Calculated properties

crystal, space group, system, functional, enthalpy of formation [eV per atom]
LaAu2InSi, #107, -, r2SCAN meta-GGA, -0.65
Mn3FeAsSe3, #8, -, r2SCAN meta-GGA, -0.60
MgVMnH6, P4/nmm, no spin, r2SCAN meta-GGA, -0.09
C36 Laves phase ScFe2, -, -, r2SCAN meta-GGA, -0.16